Computed values

| Crystal | Space group | System | Method | Result |
|---|---|---|---|---|
| Ta4ZnGaC2 | P-6m2 | Cd substituting for Ga, 1 in 4 | DFT (r2SCAN) | lattice parameter along the a axis 3.111 Å; length of lattice vector c 13.72 Å; average bond length at the dopant site (12 nearest neighbors) 3.000 Å; ΔV$_{atom}$/V$_{atom}$ 1.193 % |
| CaPt$_2$AuO$_6$ | C2/m | B-on-O substitution (3-fold site), site fraction 1/18 | DFT (PBEsol) | lattice parameter along the a axis 7.214 Å; unit-cell parameter b 10.27 Å; length of lattice vector c 3.314 Å; average bond length at the dopant site (3 nearest neighbors) 1.972 Å; ΔV$_{atom}$/V$_{atom}$ 0.818 % |
| CoNi4Cu3 | P1 | - | DFT (PBEsol) | lattice parameter along the a axis 2.463 Å; unit-cell parameter b 4.274 Å; length of lattice vector c 8.619 Å; density 9.387 g cm⁻³; average distance from each atom to its closest neighbor 2.441 Å; average bond length from Ni to its 12 closest atoms 2.461 Å |
| Cu$_2$CdSiS$_3$Te | Cm | Bi-on-S substitution (site 1 of 2), site fraction 1/12 | DFT (r2SCAN) | lattice parameter along the a axis 8.108 Å; unit-cell parameter b 7.928 Å; length of lattice vector c 6.680 Å; average bond length at the dopant site (4 nearest neighbors) 2.667 Å; ΔV$_{atom}$/V$_{atom}$ 3.018 % |
| GaS$_2$ | P$\bar{1}$ | Si-on-Ga substitution, site fraction 1/12 | r2SCAN+D3(BJ) | lattice parameter along the a axis 3.746 Å; unit-cell parameter b 4.994 Å; length of lattice vector c 7.441 Å; average bond length at the dopant site (4 nearest neighbors) 2.164 Å; ΔV$_{atom}$/V$_{atom}$ 0.502 % |
| Ti$_3$Se$_4$ | P6$_3$/m | N-on-Se substitution (6-fold site), 6.25% N substitution | DFT (r2SCAN) | lattice parameter along the a axis 9.785 Å; length of lattice vector c 3.526 Å; average bond length at the dopant site (6 nearest neighbors) 2.263 Å; ΔV$_{atom}$/V$_{atom}$ -3.646 % |
| Sc$_3$Cu$_4$Si$_4$ | C2/m | Ge-on-Si substitution (3-fold site), site fraction 1/12 | DFT (r2SCAN) | lattice parameter along the a axis 7.516 Å; unit-cell parameter b 13.05 Å; length of lattice vector c 3.944 Å; average bond length at the dopant site (3 nearest neighbors) 2.433 Å; ΔV$_{atom}$/V$_{atom}$ 0.395 % |
| CuRhGe | P$\bar{6}$2m | - | DFT (r2SCAN) | lattice parameter along the a axis 6.584 Å |
| Sr$_2$Mg$_2$SiGe | P4mm | - | DFT (r2SCAN) | lattice parameter along the a axis 4.544 Å; length of lattice vector c 7.551 Å |
| Zn2ZrF8 | C2/m | - | hybrid DFT (HSE06) | lattice parameter along the a axis 9.485 Å; unit-cell parameter b 7.025 Å; length of lattice vector c 4.315 Å; density 4.325 g cm⁻³; average distance from each atom to its closest neighbor 1.999 Å; β (conventional cell) 92.85 degrees |
| TiBi4 | C2/c | - | DFT (r2SCAN) | lattice parameter along the a axis 10.36 Å; unit-cell parameter b 10.31 Å; length of lattice vector c 5.673 Å |
| CaSbF6 | R-3 | - | DFT (PBEsol) | lattice parameter along the a axis 6.018 Å; length of lattice vector c 14.83 Å; density 2.953 g cm⁻³; average distance from each atom to its closest neighbor 2.065 Å; shortest interatomic distance 2.039 Å |
| In$_2$GaBSb$_4$ | Pmm2 | - | DFT (r2SCAN) | lattice parameter along the a axis 4.289 Å; unit-cell parameter b 8.603 Å; length of lattice vector c 6.258 Å |
| ScPt7 | Fm-3m | Ni substituting for Pt (next to 10 Pt and 2 Sc), 1 in 28 | DFT (r2SCAN) | lattice parameter along the a axis 7.901 Å; average bond length at the dopant site (12 nearest neighbors) 2.754 Å; ΔV$_{atom}$/V$_{atom}$ -0.834 % |
| stannite-type MgCu$_2$SnS$_4$ | - | Ag-on-Cu substitution, 12.5% Ag substitution | hybrid DFT (HSE06) | lattice parameter along the a axis 5.575 Å; length of lattice vector c 10.95 Å; average bond length at the dopant site (4 nearest neighbors) 2.522 Å; ΔV$_{atom}$/V$_{atom}$ 1.765 % |
| BaTeSe$_2$ | P4mm | Y-on-Ba substitution, site fraction 1/8 | DFT (r2SCAN) | lattice parameter along the a axis 5.417 Å; length of lattice vector c 4.283 Å; average bond length at the dopant site (8 nearest neighbors) 3.172 Å; ΔV$_{atom}$/V$_{atom}$ -1.401 % |